Computed values

- MoVC(011̄3) (P3m1, no. 156): r²SCAN surface energy σ 2.93 J m⁻²
- PtNb₂Te₆(21̄1̄2) (P3̄1m, no. 162): r²SCAN+rVV10 (remark: perhaps lowered by a distortion) surface energy σ 0.20 J m⁻²